DFT results

gas-phase ligand exchange NbH3Cp2 + Al(CH3)3 → NbH3(CH3)Cp + Al(CH3)2Cp; PW6B95-D3(BJ)//ωB97X-D3(BJ) (remark: not checked against measurements); reaction enthalpy ΔHr (298 K): 215.4 kJ/mol
Fe_3 on Ru(0001) with 1 ML of H in fcc hollows, lowest-energy configuration found, surface reaction allowed; RPBE (remark: the same calculation in r2SCAN+rVV10 missed its lab check; it reacts with the surface, and a lower structure may well be missing); binding energy per atom relative to isolated adatoms (positive = bound): 0.84 eV; ΔE per atom relative to bulk metal: 0.78 eV; cluster binding energy per atom with respect to atoms in vacuum (> 0 if bound): 3.49 eV